HSE06 hybrid DFT gives Cs$_{2}$BiF$_{6}$ (10$\bar{1}$0) in P$\bar{3}$m1 (5.6-Å-thick slab) (remark: doubtful: it includes the strain energy of another functional's geometry) a surface energy γ of 0.14 J/m².